Relaxed structures from a DFT study of an adlayer of NH2 on Si/Ti-terminated Ti5Si3(0001)

They can include metastable forms and reference structures, such as a clean host or a free molecule. Learned potentials proposed many of the starting structures, and made any amorphous part.

A slab (H32N16Si36Ti54, net moment 1.2 μB), relaxed in rev-vdW-DF2 with the first 48 atoms held:
138
Lattice="12.894 0 0 -6.447 11.1665 0 0 0 25" pbc="T T F"
Si 6.447 0.807 6
Si 2.525 1.458 6
Si 10.369 1.458 6
Ti 0 1.858 6
Ti 4.838 2.793 6
Ti 8.056 2.793 6
Si 0 4.529 6
Si 3.922 5.18 6
Si 8.972 5.18 6
Ti 6.447 5.58 6
Ti -1.609 6.515 6
Ti 1.609 6.515 6
Si 6.447 8.251 6
Si -2.525 8.902 6
Si 2.525 8.902 6
Ti 0 9.303 6
Ti -4.838 10.237 6
Ti 4.838 10.237 6
Ti 4.298 0 7.276
Ti 8.596 0 7.276
Ti -2.149 3.722 7.276
Ti 2.149 3.722 7.276
Ti -4.298 7.444 7.276
Ti 4.298 7.444 7.276
Ti 1.609 0.929 8.552
Ti 11.285 0.929 8.552
Ti 6.447 1.864 8.552
Si 3.922 2.264 8.552
Si 8.972 2.264 8.552
Si 0 2.915 8.552
Ti 4.838 4.651 8.552
Ti 8.056 4.651 8.552
Ti 0 5.586 8.552
Si -2.525 5.987 8.552
Si 2.525 5.987 8.552
Si 6.447 6.637 8.552
Ti -1.609 8.373 8.552
Ti 1.609 8.373 8.552
Ti 6.447 9.308 8.552
Si -3.922 9.709 8.552
Si 3.922 9.709 8.552
Si 0 10.36 8.552
Ti 4.298 0 9.829
Ti 8.596 0 9.829
Ti -2.149 3.722 9.829
Ti 2.149 3.722 9.829
Ti -4.298 7.444 9.829
Ti 4.298 7.444 9.829
Ti 0.02 1.844 11.03
Si -0.038 4.543 11.048
Si 3.917 5.168 11.046
Ti 6.449 5.507 11.027
Ti -1.591 6.544 11.015
Ti 0.027 9.208 11.032
Ti 4.91 10.259 11.048
Si 2.548 1.474 11.138
Si 10.41 1.471 11.052
Ti 4.898 2.796 11.124
Ti 8.023 2.779 11.059
Si 8.969 5.146 11.06
Ti 1.575 6.541 11.068
Si -2.533 8.928 11.147
Ti -4.894 10.244 11.149
Si 6.437 0.759 11.183
Si 6.442 8.195 11.198
Si 2.571 8.909 11.172
Ti 8.701 0.128 12.403
Ti 10.714 3.72 12.434
Ti 2.041 3.912 12.412
Ti -4.178 7.332 12.429
Ti 4.198 7.302 12.441
Ti 4.318 0.053 12.734
Si 3.713 2.408 13.446
Si 0.157 10.293 13.364
Ti 4.979 4.598 13.543
Ti -0.094 5.619 13.476
Si 6.485 6.803 13.481
Si 3.817 9.627 13.496
Ti 11.305 0.943 13.566
Ti 1.567 1.049 13.62
Ti 8.039 4.633 13.551
Si -3.869 9.592 13.574
Ti -1.603 8.185 13.659
Ti 6.446 9.321 13.716
Si 9.043 2.251 13.815
Si -0.049 3.048 13.769
Si -2.616 5.838 13.84
Ti 1.653 8.333 13.757
Ti 6.477 1.649 13.853
Si 2.722 5.87 13.962
N 4.845 0.494 14.78
N 0.306 7.194 14.876
N 4.095 3.277 15.046
N 6.517 4.479 14.98
N 5.773 10.881 15.023
N 6.063 7.532 15.146
N 0.699 9.858 15.063
N -0.035 4.203 15.243
N 3.255 9.03 15.166
N -4.78 9.394 15.151
N 10.091 1.762 15.276
N 9.303 5.29 15.323
H 4.182 1.003 15.371
H -1.243 10.898 15.358
H 3.188 3.418 15.497
H 0.635 6.428 15.489
H 5.159 7.173 15.472
H -0.283 7.756 15.512
H 1.141 10.7 15.455
H 0.052 0.168 15.6
N 1.773 1.195 15.629
H 6.579 3.63 15.57
H 6.492 5.285 15.615
H 3.908 8.396 15.626
H -4.455 8.544 15.62
H 4.756 2.886 15.728
N -1.919 8.561 15.677
H -0.003 9.493 15.726
H 5.056 10.526 15.668
H 10.615 2.463 15.807
H 0.834 4.336 15.782
N 2.636 5.8 15.818
H -4.842 10.173 15.816
H 9.717 1.058 15.924
N 6.949 1.719 15.853
H -0.847 4.26 15.865
H 9.597 4.492 15.896
H 8.877 5.999 15.929
H 6.722 7.555 15.936
H 2.874 9.689 15.854
H -2.522 9.326 15.984
H 2.551 0.845 16.199
H 1.331 1.946 16.166
H 3.428 5.299 16.228
H 7.8 2.061 16.308
H 2.574 6.712 16.281
H -2.069 7.79 16.336
H 6.373 1.274 16.574

A slab (H32N16Si36Ti54, net moment 1.3 μB), relaxed in rev-vdW-DF2 with the first 48 atoms held:
138
Lattice="12.894 0 0 -6.447 11.1665 0 0 0 25" pbc="T T F"
Si 6.447 0.807 6
Si 2.525 1.458 6
Si 10.369 1.458 6
Ti 0 1.858 6
Ti 4.838 2.793 6
Ti 8.056 2.793 6
Si 0 4.529 6
Si 3.922 5.18 6
Si 8.972 5.18 6
Ti 6.447 5.58 6
Ti -1.609 6.515 6
Ti 1.609 6.515 6
Si 6.447 8.251 6
Si -2.525 8.902 6
Si 2.525 8.902 6
Ti 0 9.303 6
Ti -4.838 10.237 6
Ti 4.838 10.237 6
Ti 4.298 0 7.276
Ti 8.596 0 7.276
Ti -2.149 3.722 7.276
Ti 2.149 3.722 7.276
Ti -4.298 7.444 7.276
Ti 4.298 7.444 7.276
Ti 1.609 0.929 8.552
Ti 11.285 0.929 8.552
Ti 6.447 1.864 8.552
Si 3.922 2.264 8.552
Si 8.972 2.264 8.552
Si 0 2.915 8.552
Ti 4.838 4.651 8.552
Ti 8.056 4.651 8.552
Ti 0 5.586 8.552
Si -2.525 5.987 8.552
Si 2.525 5.987 8.552
Si 6.447 6.637 8.552
Ti -1.609 8.373 8.552
Ti 1.609 8.373 8.552
Ti 6.447 9.308 8.552
Si -3.922 9.709 8.552
Si 3.922 9.709 8.552
Si 0 10.36 8.552
Ti 4.298 0 9.829
Ti 8.596 0 9.829
Ti -2.149 3.722 9.829
Ti 2.149 3.722 9.829
Ti -4.298 7.444 9.829
Ti 4.298 7.444 9.829
Si 10.39 1.441 11.026
Ti 6.442 5.508 10.996
Ti 1.559 6.545 11.026
Ti 4.887 10.239 11.023
Si 6.457 0.814 11.111
Si 2.537 1.463 11.065
Ti 0.015 1.787 11.067
Ti 4.858 2.812 11.062
Ti 8.027 2.82 11.079
Si 3.903 5.183 11.066
Si 6.459 8.221 11.094
Si 2.541 8.929 11.119
Ti -0.01 9.288 11.086
Ti -4.879 10.256 11.113
Si 0.005 4.488 11.22
Si 8.984 5.194 11.151
Ti -1.541 6.526 11.174
Si -2.537 8.91 11.165
Ti 4.282 0.114 12.431
Ti 8.702 0.167 12.445
Ti 4.322 7.411 12.399
Ti 10.528 3.547 12.498
Ti 2.249 3.657 12.464
Ti -4.294 7.449 12.501
Si -0.042 2.939 13.444
Ti 4.985 4.709 13.43
Ti 1.5 8.206 13.404
Ti 6.493 1.978 13.523
Ti 6.342 9.286 13.528
Si 0.061 10.528 13.483
Ti 11.265 0.765 13.565
Ti 1.587 0.952 13.573
Si -2.533 5.889 13.595
Si 3.66 9.548 13.581
Si -3.852 9.724 13.588
Ti 8.017 4.755 13.727
Si 2.719 5.883 13.733
Si 6.437 6.786 13.722
Ti -1.591 8.501 13.792
Si 3.829 2.188 13.869
Ti 0.135 5.526 13.958
Si 9.184 2.166 14.21
N 6.213 3.647 14.735
N 0.162 7.458 14.848
N 0.602 2.155 15.04
N 5.788 10.692 15.009
N -0.65 10.075 15.123
N -4.251 10.669 15.146
N -1.682 5.402 15.157
N 3.822 5.427 15.181
N 2.789 9.033 15.172
N 7.72 1.579 15.255
N 6.451 7.86 15.253
H 5.421 3.421 15.382
H 6.968 3.924 15.41
H -1.959 4.463 15.447
H -0.711 7.52 15.432
H 7.882 0.609 15.534
N 10.443 1.722 15.483
H 0.884 3.078 15.506
H -1.225 10.824 15.512
H 0.893 7.593 15.566
H 5.088 10.283 15.641
H -3.392 10.921 15.642
H -6.407 11.111 15.631
H -0.073 1.709 15.669
N 3.892 2.351 15.718
N 8.278 5.081 15.746
H 4.298 6.162 15.709
N -2.446 8.103 15.663
H 11.016 2.485 15.849
H 3.636 4.62 15.792
N 0.875 4.81 15.787
H -3.348 7.629 15.75
H 7.323 7.837 15.793
H 3.197 8.295 15.759
H 2.387 9.764 15.774
H -4.874 10.212 15.819
H -1.774 6.077 15.931
H 5.656 7.928 15.899
H -0.091 9.639 15.865
H 7.595 2.16 16.096
H 2.948 2.421 16.115
H 1.822 5.011 16.112
H 4.395 1.626 16.239
H 9.175 5.149 16.225
H 10.197 1.097 16.26
H 7.586 5.57 16.321
H -2.343 8.752 16.448
H 0.249 5.013 16.575

A slab (H36N18Si36Ti54, net moment 1.1 μB), relaxed in rev-vdW-DF2 with the first 48 atoms held:
144
Lattice="12.894 0 0 -6.447 11.1665 0 0 0 25" pbc="T T F"
Si 6.447 0.807 6
Si 2.525 1.458 6
Si 10.369 1.458 6
Ti 0 1.858 6
Ti 4.838 2.793 6
Ti 8.056 2.793 6
Si 0 4.529 6
Si 3.922 5.18 6
Si 8.972 5.18 6
Ti 6.447 5.58 6
Ti -1.609 6.515 6
Ti 1.609 6.515 6
Si 6.447 8.251 6
Si -2.525 8.902 6
Si 2.525 8.902 6
Ti 0 9.303 6
Ti -4.838 10.237 6
Ti 4.838 10.237 6
Ti 4.298 0 7.276
Ti 8.596 0 7.276
Ti -2.149 3.722 7.276
Ti 2.149 3.722 7.276
Ti -4.298 7.444 7.276
Ti 4.298 7.444 7.276
Ti 1.609 0.929 8.552
Ti 11.285 0.929 8.552
Ti 6.447 1.864 8.552
Si 3.922 2.264 8.552
Si 8.972 2.264 8.552
Si 0 2.915 8.552
Ti 4.838 4.651 8.552
Ti 8.056 4.651 8.552
Ti 0 5.586 8.552
Si -2.525 5.987 8.552
Si 2.525 5.987 8.552
Si 6.447 6.637 8.552
Ti -1.609 8.373 8.552
Ti 1.609 8.373 8.552
Ti 6.447 9.308 8.552
Si -3.922 9.709 8.552
Si 3.922 9.709 8.552
Si 0 10.36 8.552
Ti 4.298 0 9.829
Ti 8.596 0 9.829
Ti -2.149 3.722 9.829
Ti 2.149 3.722 9.829
Ti -4.298 7.444 9.829
Ti 4.298 7.444 9.829
Ti 0.009 1.779 10.936
Si 10.382 1.458 11.028
Ti 4.883 2.772 11.023
Ti 6.488 5.505 10.98
Ti -1.562 6.548 11.022
Ti 1.576 6.49 11.047
Si 6.468 0.77 11.105
Ti 7.972 2.826 11.14
Si 3.947 5.146 11.064
Si 9.016 5.172 11.089
Si -2.51 8.941 11.079
Si 2.55 8.878 11.129
Ti 4.863 10.209 11.068
Si 2.543 1.476 11.172
Si -0.041 4.451 11.238
Si 6.415 8.182 11.195
Ti 0.029 9.317 11.227
Ti -4.908 10.253 11.158
Ti -4.236 7.477 12.338
Ti 8.729 0.168 12.438
Ti 4.319 0.004 12.491
Ti 4.112 7.21 12.534
Ti 10.47 3.537 12.603
Ti 2.152 4.022 12.606
Si -0.064 2.842 13.245
Ti 11.49 0.715 13.378
Si 3.802 2.313 13.395
Ti 6.461 1.723 13.52
Ti 5.385 4.439 13.47
Ti 8.131 4.814 13.53
Si 6.467 6.81 13.47
Ti 1.604 8.064 13.525
Si -2.518 6.04 13.574
Ti -1.577 8.38 13.56
Ti 6.534 9.331 13.636
Si -3.804 9.635 13.582
Si 3.81 9.533 13.663
Ti 1.607 1.01 13.757
Ti -0.118 5.319 13.811
Si 0.422 10.289 13.753
Si 9.143 1.638 14.429
Si 3.306 5.862 14.478
H -1.94 10.827 14.462
N 5.51 0.051 14.568
N 9.53 3.381 14.63
N 1.958 4.657 14.736
N 0.013 0.009 14.795
N 4.718 2.844 14.91
N 0.532 6.931 14.907
H 2.21 3.693 15.026
H 10.438 3.673 15.088
N 6.75 4.617 15.139
N 9.349 5.952 15.109
N 6.288 7.662 15.112
H 8.795 3.84 15.21
N 1.192 9.537 15.225
N -4.477 9.523 15.307
H 12.301 0.572 15.416
H 1.163 4.864 15.387
H -3.924 6.86 15.372
H -0.225 7.492 15.359
H -5.976 10.498 15.436
N 10.471 1.127 15.546
N 7.625 1.658 15.503
H 5.265 2.203 15.502
H 4.374 3.602 15.527
H 5.59 0.136 15.589
H 5.369 7.62 15.551
N -1.692 8.473 15.62
N 3.953 9.486 15.559
H 2.08 9.887 15.607
N 2.141 1.401 15.671
N -0.793 4.513 15.696
H 6.77 5.487 15.679
H 1.203 6.772 15.675
H 6.626 3.861 15.816
H 7.024 7.764 15.818
H -3.964 8.76 15.758
H -4.235 10.396 15.812
H -3.119 5.493 15.929
H 3.675 8.558 15.901
H 4.896 9.66 15.92
H 10.318 0.199 15.97
H 7.547 0.744 15.967
H 2.994 1.835 16.028
H -0.453 3.598 16.013
H 0.582 9.148 15.952
N 3.89 5.676 16.171
H -2.089 7.718 16.187
H -1.77 9.329 16.176
H 10.74 1.818 16.255
H 7.656 2.364 16.251
H 1.464 1.355 16.441
H -0.792 5.13 16.519
H 4.777 6.03 16.521
H 3.241 5.474 16.934

A slab (H36N18Si36Ti54, net moment 1.1 μB), relaxed in rev-vdW-DF2 with the first 48 atoms held:
144
Lattice="12.894 0 0 -6.447 11.1665 0 0 0 25" pbc="T T F"
Si 6.447 0.807 6
Si 2.525 1.458 6
Si 10.369 1.458 6
Ti 0 1.858 6
Ti 4.838 2.793 6
Ti 8.056 2.793 6
Si 0 4.529 6
Si 3.922 5.18 6
Si 8.972 5.18 6
Ti 6.447 5.58 6
Ti -1.609 6.515 6
Ti 1.609 6.515 6
Si 6.447 8.251 6
Si -2.525 8.902 6
Si 2.525 8.902 6
Ti 0 9.303 6
Ti -4.838 10.237 6
Ti 4.838 10.237 6
Ti 4.298 0 7.276
Ti 8.596 0 7.276
Ti -2.149 3.722 7.276
Ti 2.149 3.722 7.276
Ti -4.298 7.444 7.276
Ti 4.298 7.444 7.276
Ti 1.609 0.929 8.552
Ti 11.285 0.929 8.552
Ti 6.447 1.864 8.552
Si 3.922 2.264 8.552
Si 8.972 2.264 8.552
Si 0 2.915 8.552
Ti 4.838 4.651 8.552
Ti 8.056 4.651 8.552
Ti 0 5.586 8.552
Si -2.525 5.987 8.552
Si 2.525 5.987 8.552
Si 6.447 6.637 8.552
Ti -1.609 8.373 8.552
Ti 1.609 8.373 8.552
Ti 6.447 9.308 8.552
Si -3.922 9.709 8.552
Si 3.922 9.709 8.552
Si 0 10.36 8.552
Ti 4.298 0 9.829
Ti 8.596 0 9.829
Ti -2.149 3.722 9.829
Ti 2.149 3.722 9.829
Ti -4.298 7.444 9.829
Ti 4.298 7.444 9.829
Si 10.399 1.433 11.024
Si 3.911 5.172 11.026
Ti 6.442 5.527 11.034
Ti 0.035 9.226 11.008
Ti 4.908 10.241 11.019
Si 6.427 0.775 11.143
Si 2.547 1.474 11.094
Ti 0.009 1.821 11.11
Ti 4.889 2.804 11.096
Ti 8.036 2.771 11.114
Si -0.034 4.535 11.105
Si 8.97 5.152 11.117
Ti 1.591 6.539 11.085
Ti -1.596 6.559 11.103
Si 6.443 8.214 11.149
Si 2.566 8.915 11.129
Ti -4.883 10.245 11.121
Si -2.528 8.945 11.155
Ti 8.671 0.121 12.365
Ti 10.673 3.587 12.419
Ti 2.056 3.885 12.414
Ti 4.236 7.327 12.378
Ti -4.257 7.411 12.39
Ti 4.289 0.089 12.678
Si 0.072 10.357 13.306
Si 3.733 2.443 13.433
Ti 4.975 4.639 13.492
Si -2.58 5.84 13.474
Si 6.463 6.842 13.518
Si 3.817 9.614 13.471
Ti 1.686 0.967 13.563
Si -0.032 2.954 13.557
Ti 1.588 8.441 13.607
Si -3.842 9.604 13.561
Ti 6.405 1.754 13.743
Ti 6.465 9.358 13.675
Ti 11.233 0.912 13.754
Si 8.973 2.224 13.833
Ti 8.052 4.643 13.777
Ti 0.088 5.553 13.779
Ti -1.643 8.255 13.784
Si 2.743 5.922 13.856
N 4.836 0.615 14.691
N 0.363 7.36 14.872
N 4.069 3.309 15.001
N 6.35 4.706 15.041
N 0.727 10.015 14.969
N -0.69 2.295 15.126
N -2.277 6.603 15.096
N 6.102 7.645 15.136
N 3.194 8.986 15.072
N -4.767 9.445 15.126
N 5.69 10.721 15.112
H 4.183 1.093 15.317
N 9.717 1.379 15.301
H 1.183 10.859 15.323
H -1.114 11.108 15.272
H 3.225 3.689 15.43
H 1.154 7.151 15.515
H 5.154 7.561 15.502
H -0.319 7.794 15.52
H 3.426 8.08 15.494
N 1.88 1.156 15.578
H -1.274 3.008 15.572
H 6.375 3.859 15.633
N 8.855 4.423 15.608
H 6.416 5.534 15.639
H -3.181 6.597 15.582
H -4.436 8.603 15.607
H 9.085 0.676 15.686
H 4.728 2.966 15.71
N 0.115 4.937 15.736
H -1.587 6.121 15.69
N 2.893 6.083 15.699
N -1.829 9.082 15.71
H 0.041 9.656 15.661
H 4.997 10.236 15.694
H 6.379 11.138 15.748
H -0.093 1.826 15.816
N 6.787 1.934 15.761
H 9.844 4.325 15.848
H 2.791 9.601 15.784
H -4.856 10.204 15.806
H 6.768 7.71 15.913
H -2.296 9.976 15.862
H 1.875 2.097 15.985
H 3.847 5.887 16.022
H 2.553 0.627 16.141
H 10.068 1.938 16.089
H 0.221 3.997 16.114
H 7.62 2.332 16.201
H 2.25 5.458 16.199
H 6.272 1.42 16.484
H 8.309 4.364 16.474
H 0.223 5.593 16.516
H -2.158 8.46 16.453

A slab (H36N18Si36Ti54, net moment 1.1 μB), relaxed in rev-vdW-DF2 with the first 48 atoms held:
144
Lattice="12.894 0 0 -6.447 11.1665 0 0 0 25" pbc="T T F"
Si 6.447 0.807 6
Si 2.525 1.458 6
Si 10.369 1.458 6
Ti 0 1.858 6
Ti 4.838 2.793 6
Ti 8.056 2.793 6
Si 0 4.529 6
Si 3.922 5.18 6
Si 8.972 5.18 6
Ti 6.447 5.58 6
Ti -1.609 6.515 6
Ti 1.609 6.515 6
Si 6.447 8.251 6
Si -2.525 8.902 6
Si 2.525 8.902 6
Ti 0 9.303 6
Ti -4.838 10.237 6
Ti 4.838 10.237 6
Ti 4.298 0 7.276
Ti 8.596 0 7.276
Ti -2.149 3.722 7.276
Ti 2.149 3.722 7.276
Ti -4.298 7.444 7.276
Ti 4.298 7.444 7.276
Ti 1.609 0.929 8.552
Ti 11.285 0.929 8.552
Ti 6.447 1.864 8.552
Si 3.922 2.264 8.552
Si 8.972 2.264 8.552
Si 0 2.915 8.552
Ti 4.838 4.651 8.552
Ti 8.056 4.651 8.552
Ti 0 5.586 8.552
Si -2.525 5.987 8.552
Si 2.525 5.987 8.552
Si 6.447 6.637 8.552
Ti -1.609 8.373 8.552
Ti 1.609 8.373 8.552
Ti 6.447 9.308 8.552
Si -3.922 9.709 8.552
Si 3.922 9.709 8.552
Si 0 10.36 8.552
Ti 4.298 0 9.829
Ti 8.596 0 9.829
Ti -2.149 3.722 9.829
Ti 2.149 3.722 9.829
Ti -4.298 7.444 9.829
Ti 4.298 7.444 9.829
Si 10.401 1.47 11.036
Ti 0.036 1.823 11.05
Si 3.912 5.156 11.034
Si 8.933 5.166 11.008
Ti 6.428 5.5 11.005
Ti 1.565 6.552 11.018
Ti 0.033 9.202 11.025
Ti 4.912 10.256 11.025
Ti 4.898 2.779 11.107
Ti 8.01 2.793 11.082
Si -0.021 4.546 11.089
Ti -1.618 6.522 11.09
Si -2.536 8.929 11.101
Ti -4.91 10.241 11.14
Si 6.451 0.75 11.181
Si 2.561 1.464 11.178
Si 6.442 8.178 11.213
Si 2.587 8.898 11.172
Ti 8.725 0.122 12.4
Ti 10.567 3.796 12.399
Ti -4.122 7.32 12.431
Ti 2.1 4.024 12.489
Ti 4.159 7.223 12.472
Ti 4.361 0.05 12.713
Si -0.133 3.052 13.319
Si 3.733 2.399 13.446
Si 0.214 10.27 13.356
Ti 11.293 0.868 13.528
Ti 5.14 4.523 13.458
Ti 0.046 5.711 13.487
Si 6.503 6.788 13.463
Si 3.879 9.6 13.475
Si -3.872 9.663 13.54
Ti 8.098 4.659 13.562
Ti -1.649 8.317 13.568
Ti 6.492 9.297 13.688
Ti 1.569 1.1 13.779
Ti 6.542 1.645 13.822
Si 9.071 2.244 13.822
Ti 1.766 8.332 13.815
Si -2.556 5.88 14.06
Si 3.172 6.068 14.437
H 2.124 3.82 14.639
N 1.839 4.822 14.61
N 4.965 0.466 14.729
N 0.253 2.417 15.006
N 4.271 3.225 15.027
N 6.594 4.474 14.981
N 0.626 7.131 15.032
N 5.881 10.866 15.003
N 6.133 7.567 15.102
N -4.717 9.278 15.105
N 0.723 9.832 15.063
N -1.175 5.168 15.204
N 3.339 9.146 15.188
H 4.296 0.987 15.303
N 10.096 1.679 15.281
H 1.107 4.933 15.327
H -1.056 10.936 15.341
H -1.421 4.199 15.419
N 9.086 5.597 15.386
H -0.43 1.847 15.516
H 5.25 7.24 15.528
H -0.177 7.639 15.454
H -4.31 8.419 15.483
H 1.144 10.677 15.472
H 0.208 0.026 15.604
H 4.994 2.803 15.625
H 3.49 3.47 15.643
H 6.659 3.641 15.586
H 6.479 5.29 15.592
N -1.831 8.468 15.613
H 5.183 10.464 15.643
N 2.172 0.829 15.728
H 0.65 3.081 15.681
H 8.471 6.348 15.701
H 3.906 8.48 15.719
H 0.077 9.393 15.732
H 1.055 6.666 15.842
H 6.831 7.669 15.847
H 2.949 9.855 15.816
H -4.735 10.016 15.82
H 9.676 0.957 15.879
N 6.995 1.703 15.851
H 10.492 2.404 15.89
H -2.145 9.376 15.975
H 2.966 0.284 16.076
H -1.097 5.693 16.087
H 9.223 4.925 16.15
N 3.661 6.316 16.179
H -2.288 7.762 16.198
H 7.833 2.062 16.315
H 1.853 1.415 16.504
H 6.419 1.255 16.573
H 4.055 5.496 16.649
H 2.974 6.743 16.809

A slab (H40N20Si36Ti54, net moment 1 μB), relaxed in rev-vdW-DF2 with the first 48 atoms held:
150
Lattice="12.894 0 0 -6.447 11.1665 0 0 0 25" pbc="T T F"
Si 6.447 0.807 6
Si 2.525 1.458 6
Si 10.369 1.458 6
Ti 0 1.858 6
Ti 4.838 2.793 6
Ti 8.056 2.793 6
Si 0 4.529 6
Si 3.922 5.18 6
Si 8.972 5.18 6
Ti 6.447 5.58 6
Ti -1.609 6.515 6
Ti 1.609 6.515 6
Si 6.447 8.251 6
Si -2.525 8.902 6
Si 2.525 8.902 6
Ti 0 9.303 6
Ti -4.838 10.237 6
Ti 4.838 10.237 6
Ti 4.298 0 7.276
Ti 8.596 0 7.276
Ti -2.149 3.722 7.276
Ti 2.149 3.722 7.276
Ti -4.298 7.444 7.276
Ti 4.298 7.444 7.276
Ti 1.609 0.929 8.552
Ti 11.285 0.929 8.552
Ti 6.447 1.864 8.552
Si 3.922 2.264 8.552
Si 8.972 2.264 8.552
Si 0 2.915 8.552
Ti 4.838 4.651 8.552
Ti 8.056 4.651 8.552
Ti 0 5.586 8.552
Si -2.525 5.987 8.552
Si 2.525 5.987 8.552
Si 6.447 6.637 8.552
Ti -1.609 8.373 8.552
Ti 1.609 8.373 8.552
Ti 6.447 9.308 8.552
Si -3.922 9.709 8.552
Si 3.922 9.709 8.552
Si 0 10.36 8.552
Ti 4.298 0 9.829
Ti 8.596 0 9.829
Ti -2.149 3.722 9.829
Ti 2.149 3.722 9.829
Ti -4.298 7.444 9.829
Ti 4.298 7.444 9.829
Si 10.391 1.461 10.983
Ti 0.046 1.819 11.05
Ti 4.918 2.81 10.995
Ti 6.466 5.49 10.987
Ti 1.56 6.538 11
Ti -1.574 6.553 10.995
Ti 4.881 10.206 11.031
Si 6.484 0.786 11.114
Ti 8.005 2.809 11.097
Si 8.997 5.162 11.119
Si -2.515 8.929 11.09
Si 2.552 8.91 11.071
Si 2.564 1.476 11.194
Si -0.027 4.5 11.154
Si 3.914 5.165 11.154
Si 6.393 8.165 11.2
Ti 0.023 9.346 11.171
Ti -4.924 10.249 11.18
Ti -4.299 7.448 12.332
Ti 4.35 0.001 12.489
Ti 8.791 0.194 12.466
Ti 10.406 3.465 12.641
Ti 2.091 4.048 12.617
Ti 4.043 7.256 12.557
Ti 11.581 0.639 13.146
Si 3.844 2.33 13.304
Ti -1.386 8.158 13.424
Ti 1.583 8.198 13.392
Ti 6.432 1.725 13.514
Si -0.134 2.904 13.488
Si 6.415 6.756 13.498
Si -3.732 9.6 13.541
Ti 8.075 4.728 13.565
Ti -0.246 5.472 13.643
Si -2.666 6.017 13.579
Ti 5.212 4.501 13.727
Ti 6.597 9.268 13.704
Si 3.865 9.568 13.729
Si 0.418 10.343 13.708
Ti 1.656 1.053 13.85
N 0.238 7.201 14.406
H -1.916 10.723 14.419
N 5.499 0.028 14.534
Si 9.301 1.542 14.605
N 9.53 3.322 14.7
N 1.867 4.873 14.716
N 6.36 11.027 14.769
N 4.743 2.756 14.946
Si 2.912 6.324 14.907
H 2.352 4.005 14.988
H 10.417 3.678 15.098
N 6.185 7.638 15.145
N 0.47 2.397 15.151
N 6.841 4.471 15.241
N 9.281 5.935 15.193
N -4.545 9.282 15.152
N 1.212 9.585 15.184
H 11.993 0.281 15.276
H 8.76 3.759 15.255
H 0.995 4.946 15.345
H 5.562 2.343 15.431
H 8.553 6.617 15.395
H 0.244 7.205 15.433
H 0.663 0.003 15.467
H 5.547 0.246 15.536
N 7.645 1.577 15.478
H 3.94 2.393 15.512
N 4.309 5.392 15.535
H 5.228 7.752 15.485
H -4.313 8.377 15.559
N 3.966 9.548 15.597
H 2.099 9.94 15.569
H -0.242 1.952 15.739
H 0.929 3.113 15.715
N -0.695 5 15.729
N -1.824 8.412 15.735
N 2.567 0.924 15.755
H 6.846 5.313 15.83
H -2.35 7.526 15.829
H 7.531 0.641 15.889
H 6.668 3.707 15.896
H 6.83 7.699 15.942
H 0.627 9.206 15.937
H -4.511 10.014 15.876
H 3.413 0.419 16.037
N 10.408 1.165 15.986
H 9.553 5.423 16.043
H 5.03 5.98 15.952
H 3.621 8.682 16.041
H 4.908 9.727 15.954
H -2.442 9.163 16.055
H -0.869 4.109 16.197
H 4.092 4.647 16.209
H 10.27 0.198 16.317
H 7.664 2.23 16.277
H -1.002 5.734 16.375
H -1.027 8.362 16.378
N 2.546 7.061 16.508
H 2.127 1.273 16.613
H 1.747 7.676 16.648
H 10.34 1.82 16.774
H 2.647 6.446 17.319
